Simulation summary

Q: What does DFT (PBEsol) give for a neutral Te antisite on the Se site (Te(Se)) in SrAg2SeTe in P3m1, #156 (30 atoms per supercell, pure elements as reference)?
A: The formation energy is 0.38 eV.

Q: What does PET-OMat-S (machine-learned potential) give for a neutral interstitial H atom (H(i)) in Mn3Al4 in I4/mmm, #139 (35-site supercell, μ_Al at the Al-rich limit)?
A: The formation energy is 0.56 eV.

Q: What does MACE-MPA-0 (machine-learned potential) give for a neutral Al antisite on the Nb site (Al(Nb)) in Nb2NiAl3 in P6_3/mmc, #194 (36 atoms per supercell, pure elements as reference)?
A: The formation energy is 1.21 eV.

Q: What does DFT (PBEsol) give for a neutral Ag self-interstitial (Ag(i)) in Au5AgSi in P4/mmm, #123 (28 atoms per supercell, pure elements as reference) (remark: doubtful)?
A: The formation energy is 0.74 eV.

Task: estimate the PET-OMAD-S (machine-learned potential) result for a neutral As-on-Ga antisite (site 1 of 5) in InGa7P2As6 in Cmm2 (32-atom cell, from the pure elements).
Answer: formation energy 1.84 eV

Q: What does DFT (PBEsol) give for a neutral interstitial N atom (N(i)) in La2Au4Ga3Si in P-4m2, #115 (30 atoms per supercell, pure elements as reference)?
A: The formation energy is -0.10 eV.

Task: estimate the PET-MAD-S 1.6 (machine-learned potential) result for a neutral Ga vacancy defect (Vac(Ga)) (site 1 of 5) in InGa5P4As2 in Pm, #6 (24 atoms per supercell, pure elements as reference).
Answer: formation energy 4.18 eV

Q: What does DFT-LDA give for a neutral Pt antisite on the Ni site (Pt(Ni)) in PtNiF2 in R-3m, #166 (36 atoms per supercell, pure elements as reference) (remark: doubtful: it includes the strain energy of another functional's geometry)?
A: The formation energy is 4.15 eV.

Q: What does DFT (PBEsol) give for a neutral interstitial O atom (O(i)) in MgCu5Ga2 in P4/mmm, #123 (32 atoms per supercell, pure elements as reference)?
A: The formation energy is -1.87 eV.

Q: What does MACE-MPA-0+D3(BJ) (machine-learned potential) give for a neutral Se-on-Te antisite (site 3 of 5) in Zn8Se3Te5 in Cm (32-atom cell, from the pure elements)?
A: The formation energy is -0.58 eV.

Task: estimate the DFT (PBEsol) result for a neutral Pd vacancy defect (Vac(Pd)) (12-fold site) in Y2Pd6B in P4/mmm, #123 (36 atoms per supercell, pure elements as reference).
Answer: formation energy 1.78 eV

Task: estimate the DFT (PBEsol) result for a neutral Zr vacancy defect (Vac(Zr)) (site 1 of 3) in Zr6TiC7 in R-3m, #166 (42 atoms per supercell, pure elements as reference).
Answer: formation energy 9.52 eV

Q: What does OFR2 give for a neutral Li interstitial in Rb2TcF6 in P-3m1 (27-atom cell, from the pure elements) (remark: doubtful: it includes the strain energy of another functional's geometry)?
A: The formation energy is -2.11 eV.

Task: estimate the vdW-DF-cx result for a neutral interstitial H atom (H(i)) in SrZrCu10 in Pmmm, #47 (24 atoms per supercell, pure elements as reference) (remark: doubtful: it includes the strain energy of another functional's geometry).
Answer: formation energy -0.44 eV

Q: What does rev-vdW-DF2 give for a neutral interstitial H atom (H(i)) in 1T-tin disulfide (27-site supercell, μ_S at the S-rich limit)?
A: The formation energy is 0.73 eV.

Q: What does DFT-LDA give for a neutral O interstitial in Mg6MnO8 in Fm-3m (30-atom cell, from the pure elements) (remark: doubtful: it includes the strain energy of another functional's geometry)?
A: The formation energy is 1.64 eV.